Computed values

Q: What does PBEsol give for TiCu (P-6m2) (-2.4% biaxial strain in the (0001) plane, other dimensions held)?
A: The calculated bandgap is 0.0 eV.

Task: estimate the PBEsol result for B2 Ba1 S4 (Cc, No. 9).
Answer: calculated bandgap 2.5 eV